Computed values

r2SCAN gives Fe4GaZn (space group P-1) a length of lattice vector a of 4.092 Å, a unit-cell edge length b of 4.825 Å, a lattice parameter c of 4.803 Å, a calculated density of 8.140 g/cc, an average distance from each atom to its closest neighbor of 2.480 Å and an average distance from Zn to its 14 nearest neighbors of 2.670 Å.

PBEsol gives Ca3Ga2P4 (space group C2/c) a lowest zone-center optical phonon frequency (negative if imaginary) of 77.28 cm⁻¹.